{"formula": "bare Rh(111)", "case": "reaction aniline → NHPh* + H* (by N-H scission), 0.99 nm² cell, gas at 10 Pa", "xc": "transition-state theory on r2SCAN+rVV10", "remark": "this method missed its lab check on sticking probabilities; assumes that the H is carried off; r2SCAN+rVV10's magnetism here may be an artefact", "log10 of net reaction events per site per second at 150 °C, disregarding competing reactions": 3.1, "log10 of net reaction events per site per second at 250 °C, disregarding competing reactions": 4.3, "log10 of net reaction events per site per second at 350 °C, disregarding competing reactions": 4.3, "log10 of net reaction events per site per second at 450 °C, disregarding competing reactions": 4.3}
{"formula": "N_O defect in a-In-Ga-O (In/Ga = 1/1)", "case": "O site, original bond lengths 1.83 Å (Ga), 2.11 Å (In), 2.16 Å (In)", "xc": "HSE", "remark": "a learned potential made the glass; not checked against measurements, and a related check on crystals missed; a single hole may be bound too weakly; one site in one model", "U_eff [eV]": 0.11}